Calculated properties

[r2SCAN + T-matrix and Boltzmann transport] 3C-SiC [F-43m], Nb on Si's site, charge +1, no free-carrier scattering, 1e20 defects/cm³ (remark: this method missed its lab check on dopants that give free carriers; the defect's scattering is probably a little low; may not be converged in the phonon mesh): lattice thermal conductivity at 300 K (with only the defect's force-constant change) = 316 W/(m K)